DFT results

Si3H8 adsorbed on amorphous SiO2 with 4.1 OH per nm² (1.45 nm² cell) was studied in transition-state theory on ωB97M-V//r2SCAN+rVV10 (remark: not checked against measurements; one patch of a glass that a learned potential made; the slab has a lower form), where its kB T² d ln k_des/dT for molecular desorption at 250 °C equals 0.62 eV, its log10 of the molecular desorption rate constant in s⁻¹ at 150 °C equals 9.7, its log10 of the molecular desorption rate constant in s⁻¹ at 250 °C equals 11.2, its log10 of the molecular desorption rate constant in s⁻¹ at 350 °C equals 12.1 and its log10 of the molecular desorption rate constant in s⁻¹ at 450 °C equals 12.8.